Simulation summary

Within r2SCAN+rVV10, one CH4 molecule in SiO2 in the amorphous state (transition state at a single cell's bottleneck: centre to nearest atom of the empty glass 2.02 Å, ring composition 7 Si and 7 O, shortest guest–glass separation H···O 1.96 Å) (remark: a learned potential made the glass) is found to have a 13th highest harmonic eigenfrequency of the guest with the glass immobilised of 280 1/cm and a 14th highest harmonic eigenfrequency of the guest with the glass immobilised of 260 1/cm.

Within r2SCAN+rVV10, one triplet O2 molecule in amorphous SiBCN with 8% H (modelled as Si28B24N54C8H10) (at one cell's lowest site, centred 2.66 Å from the nearest atom of the undisturbed glass, closest contact O to H 2.27 Å, at rest) (remark: the glass is a bond-switching model; the search can miss sites where the gas takes an electron or reacts; another electronic state may be lower; a lower site may be missing) is found to have a highest harmonic vibrational wavenumber of the guest in the rigid glass of 1380 1/cm, a rigid-host harmonic frequency ω of guest mode 2 (in descending order of frequency) of 120 1/cm, a 3rd highest harmonic frequency of the guest (host atoms fixed) of 80 1/cm, a 4th highest harmonic eigenfrequency of the guest with the glass immobilised of 70 1/cm, a 5th highest harmonic eigenfrequency of the guest with the glass immobilised of 50 1/cm and a 6th highest harmonic eigenfrequency of the guest with the glass immobilised of 50 1/cm.

Within r2SCAN+rVV10, one He atom in amorphous InGaZnO4 (at one cell's lowest site, centred 2.49 Å from the nearest atom of the undisturbed glass, closest contact He to O 2.55 Å, at rest) (remark: a learned potential made the glass) is found to have a highest harmonic vibrational wavenumber of the guest in the rigid glass of 300 1/cm, a rigid-host harmonic frequency ω of guest mode 2 (in descending order of frequency) of 210 1/cm and a 3rd highest harmonic frequency of the guest (host atoms fixed) of 120 1/cm.

One triplet O2 molecule in organosilicate glass (SiCOH) with two methyl groups to three Si (modelled as Si27C18O45H54) (at one cell's bottleneck, centred 1.81 Å from the nearest atom of the undisturbed glass, closest contact O to H 2.43 Å, at the transition state) was studied in r2SCAN+rVV10 (remark: the glass is a bond-switching model; the search can miss sites where the gas takes an electron or reacts; what the saddle joins is unconfirmed; the top is approximate, as no saddle converged), where its highest harmonic vibrational wavenumber of the guest in the rigid glass equals 1630 1/cm, its rigid-host harmonic frequency ω of guest mode 2 (in descending order of frequency) equals 160 1/cm, its 3rd highest harmonic frequency of the guest (host atoms fixed) equals 140 1/cm, its 4th highest harmonic eigenfrequency of the guest with the glass immobilised equals 120 1/cm and its 5th highest harmonic eigenfrequency of the guest with the glass immobilised equals 40 1/cm.

One CH4 molecule in organosilicate glass (SiCOH) with one methyl group to three Si (modelled as Si30C10O55H30) (at one cell's lowest site, centred 3.07 Å from the nearest atom of the undisturbed glass, closest contact H to H 2.87 Å, at rest) was studied in r2SCAN+rVV10 (remark: the glass is a bond-switching model), where its 7th highest harmonic eigenfrequency of the guest with the glass immobilised equals 1310 1/cm, its 8th highest harmonic eigenfrequency of the guest with the glass immobilised equals 1310 1/cm, its 9th highest harmonic eigenfrequency of the guest with the glass immobilised equals 1310 1/cm and its 10th highest harmonic eigenfrequency of the guest with the glass immobilised equals 120 1/cm.

One NH3 molecule in a-SiCN:H (39 at.% H, Si36N22C28H54) (transition-state geometry, bottleneck of one simulation cell, centered 1.84 Å from the nearest atom of the unperturbed host, shortest guest–host contact 1.97 Å (H···H)) was studied in r2SCAN+rVV10 (remark: the glass is a bond-switching model), where its highest harmonic vibrational wavenumber of the guest in the rigid glass equals 3590 1/cm, its rigid-host harmonic frequency ω of guest mode 2 (in descending order of frequency) equals 3550 1/cm, its 3rd highest harmonic frequency of the guest (host atoms fixed) equals 3440 1/cm, its 4th highest harmonic eigenfrequency of the guest with the glass immobilised equals 1630 1/cm, its 5th highest harmonic eigenfrequency of the guest with the glass immobilised equals 1630 1/cm and its 6th highest harmonic eigenfrequency of the guest with the glass immobilised equals 1070 1/cm.

One Ne atom in FSG (SiOF) with 7 at.% F (modeled as Si36F8O68) (saddle-point configuration at one amorphous cell's bottleneck, nearest atom 2.44 Å from the bottleneck center in the gas-free matrix, minimum penetrant–matrix distance Ne–F 2.61 Å) was studied in r2SCAN+rVV10 (remark: the glass is a bond-switching model; the top is approximate, as no saddle converged), where its highest harmonic vibrational wavenumber of the guest in the rigid glass equals 180 1/cm and its rigid-host harmonic frequency ω of guest mode 2 (in descending order of frequency) equals 100 1/cm.

One NH3 molecule in a-C:H with 36 at.% H (modeled as C96H54) (at rest in the lowest-energy site of one cell, centered 2.31 Å from the nearest atom of the pristine glass, shortest H–H contact 2.04 Å) was studied in r2SCAN+rVV10 (remark: the glass is a bond-switching model; for the intact gas, which may also react with the glass), where its 7th highest harmonic eigenfrequency of the guest with the glass immobilised equals 400 1/cm, its 8th highest harmonic eigenfrequency of the guest with the glass immobilised equals 330 1/cm, its 9th highest harmonic eigenfrequency of the guest with the glass immobilised equals 230 1/cm, its 10th highest harmonic eigenfrequency of the guest with the glass immobilised equals 190 1/cm, its 11th highest harmonic eigenfrequency of the guest with the glass immobilised equals 150 1/cm and its 12th highest harmonic eigenfrequency of the guest with the glass immobilised equals 90 1/cm.